Simulation summary

When Mo₄TiHf₁₂Sc₇N₂₄ (P1) is calculated with r2SCAN, the shear modulus of elasticity is 164 GPa and the E is 407 GPa.
When TaSnBaNaO₆ (P4/nmm) is calculated with r2SCAN, the shear modulus of elasticity is 104 GPa and the E is 261 GPa.
We ran r2SCAN+U on γ-MoCuO₄ and found that its shear modulus of elasticity is 40 GPa and its E is 104 GPa.
When LaN2 (C2/c) is calculated with r2SCAN, the shear modulus of elasticity is 44 GPa and the E is 117 GPa.
When GaNbSi22O48 (C2) is calculated with r2SCAN+rVV10, the shear modulus of elasticity is 38 GPa and the E is 86 GPa.
When Ge9Se16F4 (I-4) is calculated with r2SCAN+rVV10, the shear modulus of elasticity is 9 GPa and the E is 24 GPa.
We ran r2SCAN+rVV10 on Y2GaS (Cmcm) and found that its shear modulus of elasticity is 56 GPa and its E is 137 GPa.
When CdCa₂O₃ (C2/m) is calculated with r2SCAN, the shear modulus of elasticity is 67 GPa and the E is 171 GPa.
When Nb₃Sb₄Te₃ (Im3̄m) is calculated with r2SCAN+rVV10, the shear modulus of elasticity is 34 GPa and the E is 92 GPa.
We ran r2SCAN on WCu₂Te₄ (I4̄2m) and found that its shear modulus of elasticity is 13 GPa and its E is 32 GPa.
When Pd₂Ir₃Mn₃ (P4mm) is calculated with r2SCAN, the shear modulus of elasticity is 108 GPa and the E is 273 GPa.
We ran r2SCAN+rVV10 on AlHg₈SbSi₂Te₁₆ (P4̄) and found that its shear modulus of elasticity is 16 GPa and its E is 40 GPa.
When MoSi₂O₇ (P2/c) is calculated with r2SCAN+U+rVV10, the shear modulus of elasticity is 37 GPa and the E is 86 GPa.
We ran r2SCAN on Nb₂TaBa₂CsO₁₀ (P4/mmm) and found that its shear modulus of elasticity is 52 GPa and its E is 132 GPa.
We ran r2SCAN on LaBa₂O₃ (Immm) and found that its shear modulus of elasticity is 45 GPa and its E is 115 GPa.
We ran r2SCAN on AlPrO₃ (Pm3̄m) and found that its shear modulus of elasticity is 152 GPa and its E is 370 GPa.
We ran r2SCAN+rVV10 on Al₅GaSb₄As₂ (P4̄m2) and found that its shear modulus of elasticity is 36 GPa and its E is 90 GPa.
We ran r2SCAN+U on Re₂NiO₈ (P2₁3) and found that its shear modulus of elasticity is 24 GPa and its E is 63 GPa.
When Nb2CoSi2 (Immm) is calculated with r2SCAN, the shear modulus of elasticity is 137 GPa and the E is 340 GPa.
When ThMgN₂ (R3̄m) is calculated with r2SCAN, the shear modulus of elasticity is 45 GPa and the E is 120 GPa.
We ran r2SCAN on Sn₇Ti₃ScSbO₁₆ (P2₁) and found that its shear modulus of elasticity is 19 GPa and its E is 53 GPa.
We ran r2SCAN on Nb₈Sn₃SrO₂₄ (C2) and found that its shear modulus of elasticity is 56 GPa and its E is 144 GPa.
When InSbTe₂ (R3̄m) is calculated with r2SCAN+rVV10, the shear modulus of elasticity is 25 GPa and the E is 63 GPa.
When Sb₄TeSe₅ (C2/m) is calculated with r2SCAN+rVV10, the shear modulus of elasticity is 22 GPa and the E is 54 GPa.